At the PBE+U level, Ge2HfO8Ti in Immm shows a me* of 0.43 m_0.

At the PBEsol+D3(BJ) level, a sheet of CGe2O2 in I-4m2 (layer number N = 1) shows a me* of 0.33 m_0.

According to LDA, Cu3TaSeS3 in R3m has a me* of 1.13 m_0.

At the r2SCAN level, BiGeSbTe4 in R3m (remark: doubtful) shows a me* of 0.25 m_0.

According to revPBE+D3, AgAuLi7N3 in R3m has a me* of 0.22 m_0.

According to vdW-DF2, a sheet of 3R-MoS2 in R3m (number of layers: 4) has a me* of 0.51 m_0.

According to optB86b-vdW, Al4GaInN6 in Cm has a me* of 0.27 m_0.

According to PBE, Al2As2Ga3PSb2 in Cm has a me* of 0.05 m_0.

At the rev-vdW-DF2 level, MnP2S6Sn in C2 (remark: doubtful) shows a me* of 2.82 m_0.

According to LDA, H3NaO5Se in Cc has a me* of 0.62 m_0.

According to PBEsol, InO3Sc in R-3 has a me* of 0.43 m_0.

At the PBEsol level, Cd2MgO4Zn in Cmc2_1 shows a me* of 0.13 m_0.

At the RPBE level, HfO8Sn2Ti in Imm2 shows a me* of 0.51 m_0.

At the PBE level, B3BaLiS6 in Cc shows a me* of 1.57 m_0.

According to PBE, In4AsP3 in Cm (remark: doubtful: the gap is so narrow that the bands may be inverted) has a me* of 0.02 m_0.

According to LDA, a sheet of SnO2 in P63mc (3 layers) has a me* of 0.27 m_0.